Simulation summary

| Crystal | Space group | Case | Functional | Remark | Result | measured |
|---|---|---|---|---|---|---|
| (010)-oriented CoNiSi2 surface | Pmc21 | 17.3 Å slab | GGA-PBEsol | - | DOS near E_F (about ±0.2 eV) 0.417 states/eV per atom | - |
| La2PI2 | P-3m1 | 2D form, 3-layer-thick film | PBE+D3(BJ) | - | nearest-neighbor distance averaged over all atoms 3.073 angstrom; thickness between the outermost atoms 29.11 angstrom; average spacing between adjacent layers 10.81 angstrom | - |
| (10-10)-oriented Ta2V3Si surface | P63/mmc | 8.6 Å slab | GGA-PBE | - | DOS near E_F (about ±0.2 eV) 1.196 states/eV per atom | - |
| TiCrBr3Cl3 | - | 2D form | GGA-PBE | doubtful: it includes the strain energy of another functional's geometry | formation enthalpy -1.26 eV per atom | - |
| (0001)-oriented A-type Sc2O3 surface | - | 11.1 Å slab | r²SCAN | - | surface energy 0.64 J m-2 | - |
| Ba6N2BiSb | P-6m2 | - | HSE03 | - | theoretical band gap 1.19 eV | - |
| Ta4WTiC6 | C2/m | - | GGA-PBE | - | DOS near E_F (about ±0.4 eV) 0.336 states/eV per atom | - |
| ordered AgBr0.5Cl0.5 | P4/mmm | - | HSE | - | theoretical band gap 2.01 eV | - |
| (100)-oriented CuMnAs surface | P4/nmm | 5.3 Å slab | GGA-PBE | not the ground state | net magnetic moment μ 1.16 μB per atom | - |
| Rh2Cu3Al5 | Cm | (010) surface, 8.2 Å film | GGA-PBE | - | nearest-neighbor distance averaged over all atoms 2.485 angstrom; extent of the slab's atomic coordinates along the surface normal 6.263 angstrom; minimum nearest-neighbour distance 2.411 angstrom | - |
| (110)-oriented B1 MgO surface | - | 14.9 Å slab | r²SCAN | - | electron affinity 2.09 eV | MgO (rocksalt, Fm-3m): electron affinity = 0.85 eV (300 K) |
| CrSBr | Pmmn | - | rev-vdW-DF2 | - | volume 22.0 Å^3/atom | - |